Computed values

1. CuAlSeTe [Cc], (010) surface, 8.2 Å film: r2SCAN meta-GGA surface energy per unit area 0.42 J/m²